Calculated properties

InGa6P7 (R3m); AM05 (remark: doubtful: it includes the strain energy of another functional's geometry); energy of formation -0.4 eV per atom